Computed values

Compound & Case & Theory & Remark & Result \\
\hline
bare W(110) plus 14.2 F/nm² & one impact of a neutral 15 eV Ar atom, perpendicular impact 0.1 Å from the topmost atom (F), trajectory 0.08 Å from F at +1.6 Å relative to the top and 1.37 Å from W at the top, substrate T = 0 K, depth referenced to the highest host atom, negative values above it & r2SCAN molecular dynamics & one trajectory, not a mean & kinetic energy carried by the projectile 1.3 fs into the trajectory 15.00 eV; kinetic energy carried by the projectile 8.9 fs into the trajectory 14.86 eV; kinetic energy carried by the projectile 16.6 fs into the trajectory 13.11 eV; kinetic energy carried by the projectile 24.6 fs into the trajectory 5.64 eV; kinetic energy carried by the projectile 26.4 fs into the trajectory 3.97 eV; kinetic energy carried by the projectile 57.4 fs into the trajectory 2.66 eV \\
α-cristobalite SiO2(101) with 4.9 Cl per nm² & one impact of a neutral 25 eV Ar atom, incident along the normal, on a line that passes 1.52 Å from Cl 1.5 Å above the top and 1.48 Å from Si 0.5 Å below the top, slab at 0 K, depths below the host's highest atom, negative above it & r2SCAN molecular dynamics & one trajectory, not a mean & kinetic energy carried by the projectile 1.2 fs into the trajectory 25.01 eV; kinetic energy carried by the projectile 7.1 fs into the trajectory 24.91 eV; kinetic energy carried by the projectile 13 fs into the trajectory 24.19 eV; kinetic energy carried by the projectile 19 fs into the trajectory 21.24 eV; kinetic energy carried by the projectile 25.3 fs into the trajectory 16.11 eV; kinetic energy carried by the projectile 26.7 fs into the trajectory 15.32 eV \\